DFT results

cubic lanthanum gallate | MACE-MPA-0 (machine-learned potential) | formation energy: -2.78 eV/atom
cubic AgBaCoH6 (space group F-43m) | RPA@r2SCAN | formation energy: -0.13 eV/atom
orthorhombic Ru3Al2B2 (space group Cmmm) | r2SCAN+SOC | formation energy: -0.51 eV/atom
Nb3CrAl2C2 (space group P3m1) | DFT (PBEsol) | formation energy: -0.46 eV/atom